DFT results

Formula; Symmetry; Theory; Equilibrium volume predicted by a machine-learned interatomic potential [Å3/atom]; Formation energy ΔEf with structures relaxed and evaluated by a machine-learned interatomic potential [eV per atom]; MLIP energy above competing phases (MLIP-relaxed structures) [meV atom⁻¹]
Pd₄B₅; No. 10; the learned potential PET-MAD, at its own relaxed structure and not DFT's; 11.05; -0.032; 153